Bi2PS (R-3m); optB88-vdW; ΔEf: -0.16 eV atom⁻¹
La-Pt-Zn-Ag compound La₂Pt₄ZnAg₃ (C222, no. 21), -1% biaxial strain in the (100) plane; r2SCAN+SOC; V/N: 20.3 Å^3/atom